{"formula": "zincite (zinc oxide)", "case": "Co_{Zn} center", "xc": "the study of a defect in HSE06 (in r2SCAN's lattice)", "peak emission energy Eem of the defect (HSE06) [eV]": 0.61, "classical capture barrier of the defect (HSE06) [eV]": 0.10}
{"formula": "BaPt", "sg": "P63/mmc", "case": "(10-12) surface", "xc": "r2SCAN meta-GGA", "E_vac − EF [eV]": 2.41}
{"formula": "GaSiTe", "sg": "R-3m", "case": "Vac_{Ga}⁰ center", "xc": "r2SCAN+rVV10", "change in net spin moment caused by a single vacancy [μ_B]": 0.00}
{"formula": "Ni2Co3O8 (110)", "sg": "Imm2", "xc": "r2SCAN meta-GGA", "surface energy σ [J m⁻²]": 0.95}
{"formula": "LuZrRu2", "sg": "Fm-3m", "xc": "r2SCAN meta-GGA", "magnetization M [μB per atom]": 0.00}
{"formula": "ScNb3(PO4)6", "sg": "R3", "xc": "r2SCAN+rVV10", "elongation of the Wulff polyhedron": 1}
{"formula": "Cu2Ga2TeSe3", "sg": "C2", "xc": "r2SCAN+rVV10", "E_f [eV per atom]": -0.49}
{"formula": "LiGe3P3", "sg": "Pbam", "xc": "r2SCAN meta-GGA", "volume [Å³/atom]": 20.6}
{"formula": "double perovskite La2MgSnO6", "xc": "r2SCAN meta-GGA", "incompressibility [GPa]": 148}
{"formula": "Ti4CuAg", "sg": "P4/mmm", "xc": "revTPSS", "calculated energy band gap [eV]": 0.00}
{"formula": "Zr2Cu2Ga3", "sg": "I4/mmm", "xc": "r2SCAN meta-GGA", "volume [Å³/atom]": 16.2}
{"formula": "ZrMnIr", "sg": "Imma", "case": "(011) surface", "xc": "r2SCAN meta-GGA", "surface energy σ [J m⁻²]": 2.30}